{"formula": "amorphous HfO2 on monolayer MoS2", "case": "Mo atom (bonded to 5 S at 2.38 to 2.39 Å and 1 Cl at 2.45 Å; bonded to the added Cl; 3.1 Å into the monolayer MoS2 from the other interface) at Cl on S's site with added H (charge +2; 0.6 Å into the monolayer MoS2 from the interface) in a stack", "xc": "HSE06 ΔSCF on HSE06+D3(BJ) geometries", "remark": "atoms' shifts narrowly missed their lab check; one small model of the interface", "ΔBE Mo 3d vs. the mean reference line in pristine monolayer MoS2 [eV]": 0.59}
{"formula": "a-Al2O3/ML-MoS2", "case": "Mo atom (bonded to 5 S at 2.36 to 2.38 Å; 2.4 Å from the defect's centre; 3.0 Å into the monolayer MoS2 from the other interface) at an S vacancy (charge 0; 1.6 Å into the monolayer MoS2 from the interface) in a stack", "xc": "r2SCAN ΔSCF on HSE06+D3(BJ) geometries", "remark": "atoms' shifts narrowly missed their lab check; one small model of the interface", "ΔBE Mo 3d vs. the mean reference line in pristine monolayer MoS2 [eV]": -0.12}
{"formula": "bixbyite In2O3", "sg": "Ia-3", "case": "Mg on In's site next to Mo on In's site, charge +2, on the In site with 6 O at 2.18 Å and the In site with 6 O at 2.13 to 2.23 Å, atom: Mo with 6 O at 1.82 to 2.16 Å, part of the defect", "xc": "r2SCAN ΔSCF", "remark": "such values missed their lab check, which had only other elements; less sure, as charge may have moved towards the hole", "Mo 3d XPS chemical shift vs. Mo on the In site (q = +3) [eV]": -0.37, "final-state relaxation contribution to the Mo 3d BE shift (reference: Mo on the In sublattice at charge +3) [eV]": 0.01}